Relaxed structures from a DFT study of CoCp(CO)2 adsorbed on Si-terminated CoSi2(111) precovered with 2.0 (Cp) per nm²

They can include metastable forms and reference structures, such as a clean host or a free molecule. Learned potentials proposed many of the starting structures, and made any amorphous part.

A slab (C15Co48H15Si96), relaxed in rev-vdW-DF2 with the first 72 atoms held:
174
Lattice="13.1029 0 0 -6.5515 11.3475 0 0 0 30" pbc="T T F"
Si 4.368 0 6
Si 10.919 0 6
Si 1.092 1.891 6
Si 7.643 1.891 6
Si -2.184 3.783 6
Si 4.368 3.783 6
Si 1.092 5.674 6
Si 7.643 5.674 6
Si -2.184 7.565 6
Si 4.368 7.565 6
Si -5.46 9.456 6
Si 1.092 9.456 6
Co 2.184 0 6.772
Co 8.735 0 6.772
Co -1.092 1.891 6.772
Co 5.46 1.891 6.772
Co 2.184 3.783 6.772
Co 8.735 3.783 6.772
Co -1.092 5.674 6.772
Co 5.459 5.674 6.772
Co -4.368 7.565 6.772
Co 2.184 7.565 6.772
Co -1.092 9.456 6.772
Co 5.459 9.456 6.772
Si 0 0 7.544
Si 6.551 0 7.544
Si 3.276 1.891 7.544
Si 9.827 1.891 7.544
Si 0 3.783 7.544
Si 6.551 3.783 7.544
Si -3.276 5.674 7.544
Si 3.276 5.674 7.544
Si 0 7.565 7.544
Si 6.551 7.565 7.544
Si -3.276 9.456 7.544
Si 3.276 9.456 7.544
Si 2.184 0 9.088
Si 8.735 0 9.088
Si -1.092 1.891 9.088
Si 5.46 1.891 9.088
Si 2.184 3.783 9.088
Si 8.735 3.783 9.088
Si -1.092 5.674 9.088
Si 5.459 5.674 9.088
Si -4.368 7.565 9.088
Si 2.184 7.565 9.088
Si -1.092 9.456 9.088
Si 5.459 9.456 9.088
Co 0 0 9.861
Co 6.551 0 9.861
Co 3.276 1.891 9.861
Co 9.827 1.891 9.861
Co 0 3.783 9.861
Co 6.551 3.783 9.861
Co -3.276 5.674 9.861
Co 3.276 5.674 9.861
Co 0 7.565 9.861
Co 6.551 7.565 9.861
Co -3.276 9.456 9.861
Co 3.276 9.456 9.861
Si 4.368 0 10.633
Si 10.919 0 10.633
Si 1.092 1.891 10.633
Si 7.643 1.891 10.633
Si -2.184 3.783 10.633
Si 4.368 3.783 10.633
Si 1.092 5.674 10.633
Si 7.643 5.674 10.633
Si -2.184 7.565 10.633
Si 4.368 7.565 10.633
Si -5.46 9.456 10.633
Si 1.092 9.456 10.633
Si 3.277 1.89 12.177
Si 9.825 1.874 12.172
Si 0.006 3.793 12.185
Si 6.558 3.772 12.186
Si -3.277 5.674 12.177
Si 3.27 5.688 12.174
Si 0.015 7.567 12.174
Si 6.535 7.577 12.174
Si -3.288 9.456 12.186
Si 3.273 9.452 12.185
Si 0.018 11.339 12.174
Si 6.538 11.337 12.172
Co 4.375 0.002 12.926
Co 1.093 1.888 12.927
Co 4.364 3.784 12.928
Co 10.916 3.782 12.927
Co 7.641 5.681 12.926
Co -2.181 7.563 12.928
Co 7.649 1.883 12.977
Co 1.095 5.68 12.985
Co 4.364 7.564 12.969
Co 1.094 9.452 12.969
Co 7.634 9.457 12.977
Co 4.365 11.343 12.965
Si 2.183 0.001 13.667
Si -1.091 1.893 13.674
Si 5.463 1.889 13.672
Si 2.187 3.784 13.676
Si 8.736 3.782 13.667
Si -1.092 5.677 13.676
Si 5.46 5.672 13.681
Si 2.187 7.571 13.748
Si 8.732 7.567 13.673
Si -1.094 9.456 13.681
Si 5.453 9.456 13.741
Si 2.187 11.342 13.742
Si 4.355 0.001 15.233
Si 1.099 1.91 15.234
Si -2.171 3.798 15.234
Si 4.379 3.774 15.235
Si 7.65 5.663 15.233
Si -2.197 7.571 15.235
Si 10.945 0.045 15.288
Si 7.675 1.841 15.322
Si 1.125 5.731 15.328
Si 4.394 7.525 15.292
Si 1.044 9.458 15.292
Si 7.585 9.459 15.322
Co 2.178 0.014 15.944
Co 8.75 3.784 15.944
Co -1.078 1.916 15.959
Co 5.456 1.881 15.951
Co 2.198 3.789 15.957
Co -1.094 5.69 15.957
Co 5.476 5.652 15.968
Co 8.728 7.557 15.952
Co -1.119 9.46 15.968
Co 2.212 7.613 16.121
Co 5.408 9.461 16.112
Co 2.214 11.304 16.113
Si 3.278 9.46 16.47
Si 3.277 1.895 16.613
Si 0.005 3.792 16.611
Si 6.561 3.777 16.605
Si -3.273 5.677 16.613
Si -3.285 9.462 16.606
Si 0.03 0.062 16.752
Si 9.866 1.948 16.753
Si 3.319 5.627 16.759
Si 6.578 7.511 16.756
Si -0.062 7.579 16.758
Si -0.06 11.344 16.756
C 8.747 0.01 18.22
C 2.196 7.585 18.23
C 5.459 9.474 18.219
C 7.253 0.124 18.567
C 9.389 1.365 18.569
C 2.838 6.233 18.574
C 0.703 7.467 18.574
C 6.303 8.236 18.566
C 6.313 10.705 18.569
H 2.675 8.414 18.768
H 4.503 9.478 18.762
H 2.676 10.532 18.763
H 12.361 0.128 19.175
H 10.307 1.312 19.176
C 7.114 1.474 19.167
C 8.284 2.153 19.168
C 1.738 5.442 19.176
C 0.567 6.119 19.176
H 3.763 6.283 19.173
H 5.792 7.468 19.171
H 0.286 8.294 19.171
C 7.54 8.788 19.168
C -5.557 10.141 19.169
H 0.291 10.647 19.174
H 6.16 1.869 19.52
H 8.414 3.177 19.522
H 1.87 4.417 19.527
H -0.387 5.722 19.527
H 8.358 8.159 19.522
H -4.734 10.764 19.524

A slab (C15Co48H15Si96), relaxed in rev-vdW-DF2 with the first 72 atoms held:
174
Lattice="13.1029 0 0 -6.5515 11.3475 0 0 0 30" pbc="T T F"
Si 4.368 0 6
Si 10.919 0 6
Si 1.092 1.891 6
Si 7.643 1.891 6
Si -2.184 3.783 6
Si 4.368 3.783 6
Si 1.092 5.674 6
Si 7.643 5.674 6
Si -2.184 7.565 6
Si 4.368 7.565 6
Si -5.46 9.456 6
Si 1.092 9.456 6
Co 2.184 0 6.772
Co 8.735 0 6.772
Co -1.092 1.891 6.772
Co 5.46 1.891 6.772
Co 2.184 3.783 6.772
Co 8.735 3.783 6.772
Co -1.092 5.674 6.772
Co 5.459 5.674 6.772
Co -4.368 7.565 6.772
Co 2.184 7.565 6.772
Co -1.092 9.456 6.772
Co 5.459 9.456 6.772
Si 0 0 7.544
Si 6.551 0 7.544
Si 3.276 1.891 7.544
Si 9.827 1.891 7.544
Si 0 3.783 7.544
Si 6.551 3.783 7.544
Si -3.276 5.674 7.544
Si 3.276 5.674 7.544
Si 0 7.565 7.544
Si 6.551 7.565 7.544
Si -3.276 9.456 7.544
Si 3.276 9.456 7.544
Si 2.184 0 9.088
Si 8.735 0 9.088
Si -1.092 1.891 9.088
Si 5.46 1.891 9.088
Si 2.184 3.783 9.088
Si 8.735 3.783 9.088
Si -1.092 5.674 9.088
Si 5.459 5.674 9.088
Si -4.368 7.565 9.088
Si 2.184 7.565 9.088
Si -1.092 9.456 9.088
Si 5.459 9.456 9.088
Co 0 0 9.861
Co 6.551 0 9.861
Co 3.276 1.891 9.861
Co 9.827 1.891 9.861
Co 0 3.783 9.861
Co 6.551 3.783 9.861
Co -3.276 5.674 9.861
Co 3.276 5.674 9.861
Co 0 7.565 9.861
Co 6.551 7.565 9.861
Co -3.276 9.456 9.861
Co 3.276 9.456 9.861
Si 4.368 0 10.633
Si 10.919 0 10.633
Si 1.092 1.891 10.633
Si 7.643 1.891 10.633
Si -2.184 3.783 10.633
Si 4.368 3.783 10.633
Si 1.092 5.674 10.633
Si 7.643 5.674 10.633
Si -2.184 7.565 10.633
Si 4.368 7.565 10.633
Si -5.46 9.456 10.633
Si 1.092 9.456 10.633
Si 3.28 1.891 12.171
Si 9.803 1.905 12.178
Si 0.025 3.805 12.177
Si 6.564 3.803 12.171
Si -3.271 5.682 12.173
Si 3.286 5.66 12.172
Si -0.017 7.564 12.184
Si 6.535 7.57 12.173
Si -3.266 9.483 12.183
Si 3.274 9.458 12.173
Si 0.018 11.339 12.185
Si 6.56 11.321 12.178
Co 10.912 0.014 12.903
Co 1.088 1.879 12.902
Co -2.165 3.791 12.904
Co 4.394 0.033 12.954
Co 7.615 1.904 12.981
Co 4.384 3.755 12.967
Co 1.114 5.702 12.978
Co 7.665 5.704 12.969
Co -2.216 7.577 12.955
Co 4.339 7.569 12.969
Co -5.443 9.429 12.981
Co 1.107 9.428 12.954
Si 5.462 5.675 13.629
Si 2.19 0.001 13.686
Si 8.733 0.004 13.684
Si -1.09 1.895 13.673
Si 2.185 3.771 13.663
Si 8.752 3.795 13.666
Si -1.088 5.684 13.685
Si -1.089 9.462 13.703
Si 5.45 9.465 13.664
Si 5.471 1.898 13.807
Si -4.37 7.575 13.808
Si 2.184 7.56 13.802
Si 10.911 0.045 15.186
Si 1.063 1.867 15.185
Si -2.141 3.773 15.186
Si 4.4 0.043 15.253
Si 7.605 1.926 15.315
Si 4.412 3.729 15.291
Si 1.142 5.697 15.311
Si 7.679 5.738 15.293
Si -2.231 7.574 15.255
Si 4.3 7.566 15.292
Si 1.115 9.414 15.254
Si 7.64 9.409 15.315
Co 2.178 3.75 15.926
Co 8.775 3.797 15.929
Co 5.464 5.678 15.862
Co 5.435 9.487 15.928
Co 8.704 0.021 15.973
Co -1.089 1.894 16
Co -1.057 5.698 15.974
Co -1.089 9.46 16.002
Co -4.362 11.314 15.975
Co 5.443 1.894 16.329
Co -4.356 7.552 16.328
Co 2.196 7.583 16.326
Si -0.003 0.005 16.64
Si 3.142 1.867 16.604
Si 9.834 1.901 16.64
Si 0.008 3.779 16.637
Si -3.177 5.574 16.606
Si 3.322 9.596 16.606
Si 6.616 3.902 16.707
Si 3.351 5.567 16.704
Si -0.056 7.589 16.654
Si 6.423 7.565 16.705
Si -3.226 9.503 16.654
Si 0.016 11.289 16.657
C 5.333 2.604 18.295
C 8.171 7.093 18.296
C 2.873 7.318 18.292
C 5.838 1.25 18.485
C 1.45 7.56 18.486
C -4.006 8.198 18.492
H 4.307 2.877 18.566
C 6.441 3.559 18.644
C 3.143 5.88 18.642
H 8.438 6.063 18.554
C 6.793 7.585 18.645
H 3.625 8.068 18.556
H 5.151 0.444 18.766
H -2.963 8.003 18.764
H 1.096 8.559 18.764
C 7.17 1.39 19.093
C 0.902 6.337 19.092
C -4.785 9.289 19.096
C 7.514 2.705 19.174
H 6.188 4.478 19.188
C 1.867 5.38 19.172
H 4.066 5.638 19.183
H 6.117 6.909 19.183
C 7.005 8.938 19.174
H 7.811 0.552 19.363
H -0.144 6.204 19.362
H -4.372 10.259 19.368
H 8.476 3.086 19.516
H 1.714 4.356 19.513
H 6.197 9.587 19.515

A slab (C15Co48H15Si96), relaxed in rev-vdW-DF2 with the first 72 atoms held:
174
Lattice="13.1029 0 0 -6.5515 11.3475 0 0 0 30" pbc="T T F"
Si 4.368 0 6
Si 10.919 0 6
Si 1.092 1.891 6
Si 7.643 1.891 6
Si -2.184 3.783 6
Si 4.368 3.783 6
Si 1.092 5.674 6
Si 7.643 5.674 6
Si -2.184 7.565 6
Si 4.368 7.565 6
Si -5.46 9.456 6
Si 1.092 9.456 6
Co 2.184 0 6.772
Co 8.735 0 6.772
Co -1.092 1.891 6.772
Co 5.46 1.891 6.772
Co 2.184 3.783 6.772
Co 8.735 3.783 6.772
Co -1.092 5.674 6.772
Co 5.459 5.674 6.772
Co -4.368 7.565 6.772
Co 2.184 7.565 6.772
Co -1.092 9.456 6.772
Co 5.459 9.456 6.772
Si 0 0 7.544
Si 6.551 0 7.544
Si 3.276 1.891 7.544
Si 9.827 1.891 7.544
Si 0 3.783 7.544
Si 6.551 3.783 7.544
Si -3.276 5.674 7.544
Si 3.276 5.674 7.544
Si 0 7.565 7.544
Si 6.551 7.565 7.544
Si -3.276 9.456 7.544
Si 3.276 9.456 7.544
Si 2.184 0 9.088
Si 8.735 0 9.088
Si -1.092 1.891 9.088
Si 5.46 1.891 9.088
Si 2.184 3.783 9.088
Si 8.735 3.783 9.088
Si -1.092 5.674 9.088
Si 5.459 5.674 9.088
Si -4.368 7.565 9.088
Si 2.184 7.565 9.088
Si -1.092 9.456 9.088
Si 5.459 9.456 9.088
Co 0 0 9.861
Co 6.551 0 9.861
Co 3.276 1.891 9.861
Co 9.827 1.891 9.861
Co 0 3.783 9.861
Co 6.551 3.783 9.861
Co -3.276 5.674 9.861
Co 3.276 5.674 9.861
Co 0 7.565 9.861
Co 6.551 7.565 9.861
Co -3.276 9.456 9.861
Co 3.276 9.456 9.861
Si 4.368 0 10.633
Si 10.919 0 10.633
Si 1.092 1.891 10.633
Si 7.643 1.891 10.633
Si -2.184 3.783 10.633
Si 4.368 3.783 10.633
Si 1.092 5.674 10.633
Si 7.643 5.674 10.633
Si -2.184 7.565 10.633
Si 4.368 7.565 10.633
Si -5.46 9.456 10.633
Si 1.092 9.456 10.633
Si 6.549 0 12.177
Si 3.278 1.889 12.181
Si 9.806 1.894 12.184
Si 0.011 3.801 12.184
Si 6.55 3.782 12.175
Si 3.276 5.672 12.177
Si 9.824 5.675 12.181
Si -0.001 7.565 12.177
Si 6.552 7.563 12.177
Si -3.276 9.455 12.175
Si 3.274 9.454 12.181
Si -6.539 11.331 12.184
Co 10.923 0.007 12.909
Co 1.087 1.894 12.911
Co -2.179 3.78 12.911
Co 4.368 0.003 12.956
Co 7.63 1.891 12.977
Co 4.368 3.775 12.95
Co 1.099 5.687 12.978
Co 7.646 5.676 12.955
Co -2.191 7.561 12.951
Co 4.362 7.567 12.954
Co -5.453 9.445 12.977
Co 1.096 9.453 12.954
Si 2.184 0.003 13.686
Si 8.738 0 13.684
Si -1.09 1.895 13.696
Si 5.457 1.891 13.737
Si 2.186 3.783 13.687
Si 8.738 3.784 13.686
Si -1.093 5.676 13.688
Si 5.457 5.671 13.668
Si -4.366 7.563 13.737
Si 2.187 7.571 13.737
Si -1.093 9.454 13.671
Si 5.458 9.459 13.684
Si 10.936 0.029 15.2
Si 1.067 1.897 15.201
Si -2.166 3.764 15.201
Si 4.388 0.025 15.285
Si 7.578 1.897 15.328
Si 4.392 3.772 15.28
Si 1.129 5.739 15.327
Si 7.655 5.704 15.284
Si -2.205 7.582 15.28
Si 4.346 7.561 15.285
Si -5.421 9.403 15.328
Si 1.098 9.436 15.286
Co 5.465 5.678 15.93
Co -1.092 9.463 15.934
Co 2.173 0.013 15.963
Co 8.75 0.013 15.959
Co -1.089 1.896 16.026
Co 2.175 3.784 15.964
Co 8.751 3.779 15.962
Co -1.087 5.667 15.965
Co 5.464 9.475 15.959
Co 5.396 1.897 16.127
Co -4.33 7.514 16.127
Co 2.218 7.626 16.125
Si 3.188 1.899 16.621
Si -3.226 5.601 16.621
Si 3.324 9.54 16.616
Si 0.001 0.008 16.655
Si 9.833 1.897 16.655
Si 0.001 3.785 16.655
Si 3.307 5.631 16.75
Si 6.588 3.837 16.753
Si -0.054 7.57 16.753
Si 6.496 7.575 16.751
Si -3.248 9.517 16.756
Si 0.038 11.306 16.755
C 5.371 1.898 18.217
C -4.318 7.492 18.217
C 2.239 7.661 18.216
C 6.22 0.67 18.57
C 6.211 3.132 18.568
C 2.886 6.317 18.566
C 0.752 7.542 18.569
C 7.296 7.604 18.567
C -3.678 8.84 18.572
H 4.395 1.895 18.732
H -3.829 6.648 18.732
H 2.726 8.509 18.728
H 5.683 3.918 19.131
H 3.834 6.381 19.125
H 6.879 6.753 19.129
H 0.331 8.39 19.133
H -2.735 8.78 19.14
H -0.855 11.231 19.137
C 7.434 1.228 19.206
C 7.429 2.583 19.207
C 1.803 5.538 19.206
C 0.627 6.212 19.206
C 7.162 8.933 19.206
C -4.769 9.613 19.208
H 8.254 0.607 19.572
H 8.244 3.21 19.573
H 1.938 4.518 19.57
H -0.321 5.813 19.571
H 6.212 9.326 19.57
H -4.641 10.633 19.575

A slab (C15Co48H15Si96), relaxed in rev-vdW-DF2 with the first 72 atoms held:
174
Lattice="13.1029 0 0 -6.5515 11.3475 0 0 0 30" pbc="T T F"
Si 4.368 0 6
Si 10.919 0 6
Si 1.092 1.891 6
Si 7.643 1.891 6
Si -2.184 3.783 6
Si 4.368 3.783 6
Si 1.092 5.674 6
Si 7.643 5.674 6
Si -2.184 7.565 6
Si 4.368 7.565 6
Si -5.46 9.456 6
Si 1.092 9.456 6
Co 2.184 0 6.772
Co 8.735 0 6.772
Co -1.092 1.891 6.772
Co 5.46 1.891 6.772
Co 2.184 3.783 6.772
Co 8.735 3.783 6.772
Co -1.092 5.674 6.772
Co 5.459 5.674 6.772
Co -4.368 7.565 6.772
Co 2.184 7.565 6.772
Co -1.092 9.456 6.772
Co 5.459 9.456 6.772
Si 0 0 7.544
Si 6.551 0 7.544
Si 3.276 1.891 7.544
Si 9.827 1.891 7.544
Si 0 3.783 7.544
Si 6.551 3.783 7.544
Si -3.276 5.674 7.544
Si 3.276 5.674 7.544
Si 0 7.565 7.544
Si 6.551 7.565 7.544
Si -3.276 9.456 7.544
Si 3.276 9.456 7.544
Si 2.184 0 9.088
Si 8.735 0 9.088
Si -1.092 1.891 9.088
Si 5.46 1.891 9.088
Si 2.184 3.783 9.088
Si 8.735 3.783 9.088
Si -1.092 5.674 9.088
Si 5.459 5.674 9.088
Si -4.368 7.565 9.088
Si 2.184 7.565 9.088
Si -1.092 9.456 9.088
Si 5.459 9.456 9.088
Co 0 0 9.861
Co 6.551 0 9.861
Co 3.276 1.891 9.861
Co 9.827 1.891 9.861
Co 0 3.783 9.861
Co 6.551 3.783 9.861
Co -3.276 5.674 9.861
Co 3.276 5.674 9.861
Co 0 7.565 9.861
Co 6.551 7.565 9.861
Co -3.276 9.456 9.861
Co 3.276 9.456 9.861
Si 4.368 0 10.633
Si 10.919 0 10.633
Si 1.092 1.891 10.633
Si 7.643 1.891 10.633
Si -2.184 3.783 10.633
Si 4.368 3.783 10.633
Si 1.092 5.674 10.633
Si 7.643 5.674 10.633
Si -2.184 7.565 10.633
Si 4.368 7.565 10.633
Si -5.46 9.456 10.633
Si 1.092 9.456 10.633
Si 3.279 1.891 12.171
Si 9.803 1.905 12.177
Si 0.015 3.807 12.177
Si 6.569 3.808 12.181
Si -3.271 5.678 12.171
Si 3.285 5.662 12.178
Si -0.018 7.566 12.183
Si 6.534 7.573 12.175
Si -3.264 9.485 12.181
Si 3.277 9.454 12.172
Si -6.534 11.325 12.176
Si 0.016 11.339 12.181
Co 10.924 0.012 12.897
Co 1.088 1.885 12.903
Co -2.178 3.787 12.912
Co -2.217 7.572 12.946
Co 4.392 0.035 12.966
Co 7.616 1.905 12.981
Co 4.387 3.758 12.953
Co 1.109 5.703 12.978
Co 7.669 5.711 12.956
Co 4.341 7.564 12.978
Co -5.439 9.434 12.979
Co 1.106 9.432 12.961
Si 2.193 0.007 13.685
Si 8.741 0.003 13.657
Si -1.089 1.898 13.672
Si 2.185 3.777 13.66
Si 8.743 3.798 13.689
Si -1.092 5.68 13.685
Si 5.467 5.674 13.659
Si -1.091 9.46 13.681
Si 5.454 9.463 13.66
Si 5.471 1.895 13.808
Si -4.371 7.576 13.803
Si 2.183 7.559 13.806
Si 10.936 0.042 15.178
Si 1.063 1.877 15.185
Si -2.168 3.77 15.195
Si -2.237 7.567 15.243
Si 4.419 0.05 15.279
Si 7.604 1.887 15.313
Si 4.391 3.736 15.261
Si 1.13 5.704 15.311
Si 7.666 5.742 15.268
Si 4.304 7.555 15.302
Si 1.117 9.418 15.269
Si 7.647 9.415 15.31
Co 8.743 0.014 15.927
Co 2.175 3.769 15.93
Co 5.463 5.663 15.916
Co 5.449 9.479 15.922
Co -1.09 1.901 15.999
Co 8.729 3.792 15.973
Co -1.075 5.69 15.975
Co -1.094 9.448 15.959
Co -4.358 11.33 15.968
Co 5.447 1.882 16.334
Co 8.737 7.546 16.324
Co 2.194 7.578 16.332
Si 0 0.009 16.635
Si 3.142 1.894 16.601
Si 9.833 1.901 16.638
Si 0.003 3.784 16.637
Si 6.57 3.851 16.609
Si -3.195 5.571 16.609
Si -0.064 7.585 16.642
Si -3.229 9.498 16.616
Si 3.336 9.588 16.591
Si 3.346 5.565 16.74
Si 6.424 7.565 16.721
Si 0.062 11.235 16.75
C 5.347 1.184 18.319
C 8.165 7.116 18.296
C 2.86 7.328 18.312
C 5.825 2.545 18.493
C 1.437 7.581 18.489
C -3.993 8.209 18.478
H 4.325 0.884 18.568
H 8.413 6.082 18.554
H 3.617 8.075 18.568
C 6.474 0.257 18.685
H 5.126 3.347 18.749
C 3.114 5.891 18.675
C 6.797 7.63 18.657
H -2.951 8 18.743
H 1.09 8.584 18.756
C 7.162 2.444 19.094
C 0.872 6.368 19.098
C -4.751 9.313 19.083
C 7.532 1.137 19.192
C 1.829 5.404 19.193
H 4.033 5.642 19.219
H 6.119 6.966 19.207
C 7.034 8.984 19.172
H -0.316 10.684 19.231
H 7.786 3.299 19.349
H -4.322 10.279 19.348
H -0.178 6.245 19.358
H 8.503 0.779 19.534
H 1.666 4.382 19.536
H 6.24 9.647 19.518

A slab (C22Co49H20O2Si96), relaxed in rev-vdW-DF2 with the first 72 atoms held:
189
Lattice="13.1029 0 0 -6.5515 11.3475 0 0 0 32.5" pbc="T T F"
Si 4.368 0 6
Si 10.919 0 6
Si 1.092 1.891 6
Si 7.643 1.891 6
Si -2.184 3.783 6
Si 4.368 3.783 6
Si 1.092 5.674 6
Si 7.643 5.674 6
Si -2.184 7.565 6
Si 4.368 7.565 6
Si -5.46 9.456 6
Si 1.092 9.456 6
Co 2.184 0 6.772
Co 8.735 0 6.772
Co -1.092 1.891 6.772
Co 5.46 1.891 6.772
Co 2.184 3.783 6.772
Co 8.735 3.783 6.772
Co -1.092 5.674 6.772
Co 5.459 5.674 6.772
Co -4.368 7.565 6.772
Co 2.184 7.565 6.772
Co -1.092 9.456 6.772
Co 5.459 9.456 6.772
Si 0 0 7.544
Si 6.551 0 7.544
Si 3.276 1.891 7.544
Si 9.827 1.891 7.544
Si 0 3.783 7.544
Si 6.551 3.783 7.544
Si -3.276 5.674 7.544
Si 3.276 5.674 7.544
Si 0 7.565 7.544
Si 6.551 7.565 7.544
Si -3.276 9.456 7.544
Si 3.276 9.456 7.544
Si 2.184 0 9.088
Si 8.735 0 9.088
Si -1.092 1.891 9.088
Si 5.46 1.891 9.088
Si 2.184 3.783 9.088
Si 8.735 3.783 9.088
Si -1.092 5.674 9.088
Si 5.459 5.674 9.088
Si -4.368 7.565 9.088
Si 2.184 7.565 9.088
Si -1.092 9.456 9.088
Si 5.459 9.456 9.088
Co 0 0 9.861
Co 6.551 0 9.861
Co 3.276 1.891 9.861
Co 9.827 1.891 9.861
Co 0 3.783 9.861
Co 6.551 3.783 9.861
Co -3.276 5.674 9.861
Co 3.276 5.674 9.861
Co 0 7.565 9.861
Co 6.551 7.565 9.861
Co -3.276 9.456 9.861
Co 3.276 9.456 9.861
Si 4.368 0 10.633
Si 10.919 0 10.633
Si 1.092 1.891 10.633
Si 7.643 1.891 10.633
Si -2.184 3.783 10.633
Si 4.368 3.783 10.633
Si 1.092 5.674 10.633
Si 7.643 5.674 10.633
Si -2.184 7.565 10.633
Si 4.368 7.565 10.633
Si -5.46 9.456 10.633
Si 1.092 9.456 10.633
Si 3.246 1.891 12.188
Si 9.811 1.889 12.168
Si 0.008 3.797 12.168
Si 6.551 3.777 12.168
Si -3.261 5.652 12.174
Si 3.281 5.674 12.171
Si -0.006 7.567 12.172
Si 6.554 7.565 12.182
Si -3.277 9.449 12.173
Si 3.291 9.489 12.187
Si -6.546 11.343 12.165
Si -0.007 11.343 12.172
Co 7.633 1.883 12.948
Co 4.367 3.778 12.941
Co 1.1 5.681 12.946
Co 7.65 5.67 12.934
Co 4.365 7.575 12.925
Co 1.1 9.454 12.939
Co 7.639 9.458 12.947
Co -2.187 11.346 12.939
Co 10.937 0.037 12.994
Co 1.051 1.898 12.989
Co -2.159 3.745 12.987
Co -2.189 7.557 12.964
Si 8.729 3.779 13.649
Si 2.187 0 13.681
Si 8.728 0.001 13.682
Si -1.089 1.892 13.737
Si 5.45 1.886 13.705
Si 2.189 3.79 13.679
Si -1.088 5.678 13.664
Si 5.463 5.673 13.663
Si 2.189 7.574 13.7
Si 8.735 7.563 13.709
Si -1.093 9.454 13.663
Si 5.461 9.463 13.696
Si 4.354 7.558 15.219
Si 4.376 0.006 15.268
Si 10.994 0.105 15.328
Si 0.974 1.886 15.321
Si 7.559 1.891 15.269
Si -2.14 3.725 15.318
Si 4.399 3.782 15.265
Si 7.676 5.687 15.255
Si 1.13 5.757 15.258
Si -2.267 7.574 15.317
Si 1.083 9.433 15.267
Si -5.438 9.46 15.257
Co 2.17 3.78 15.947
Co 8.754 3.779 15.905
Co -1.097 5.678 15.922
Co 5.476 5.684 15.936
Co -1.093 9.457 15.926
Co 2.153 0.016 15.961
Co 8.755 0.009 15.953
Co 5.471 9.49 15.989
Co 5.406 1.89 16.08
Co 2.23 7.603 16.075
Co 8.662 7.584 16.068
Si 3.219 1.898 16.546
Si 3.299 9.498 16.531
Si 6.486 7.572 16.603
Si 9.683 1.91 16.671
Co -1.128 1.969 16.661
Si 6.601 3.833 16.724
Si 0.067 3.93 16.651
Si 3.319 5.624 16.707
Si 9.85 5.632 16.728
Si -0.066 7.561 16.737
Si -3.245 9.514 16.745
Si 0.034 11.298 16.736
Si -6.501 11.305 16.846
C 8.446 7.622 18.133
C 5.349 1.918 18.171
C 2.34 7.698 18.164
C -1.361 2.607 18.344
C 6.157 0.666 18.543
C 6.226 3.13 18.532
C 3.022 6.373 18.52
C 9.241 6.363 18.493
C 0.856 7.534 18.512
C -3.779 8.823 18.529
H 4.379 1.949 18.692
H 7.478 7.643 18.679
H 2.797 8.551 18.696
H 3.478 10.946 18.777
H 8.647 5.552 18.943
Co 12.589 0.842 18.993
H 4.003 6.453 19.012
H 5.638 9.342 18.979
H -4.314 9.65 19.023
O -1.748 3.451 19.096
H 5.71 3.928 19.092
H 0.419 8.381 19.067
H -0.959 11.233 19.079
C 7.354 1.19 19.234
C 1.026 1.582 19.217
C 7.404 2.544 19.215
C 1.982 5.589 19.209
C 0.782 6.217 19.186
C -2.73 6.865 19.299
C -2.673 8.218 19.307
C 4.304 11.075 19.476
O 2.036 2.027 19.574
H 8.225 3.146 19.613
H 2.154 4.587 19.604
H -0.141 5.779 19.559
C 5.455 10.231 19.578
H 8.12 0.541 19.661
H -2.021 6.194 19.779
H -1.89 8.81 19.788
C 10.984 0.783 20.428
C 6.318 10.801 20.547
H 10.287 1.605 20.568
H -5.811 10.419 20.845
C 12.23 0.639 21.075
H -0.453 1.309 21.821
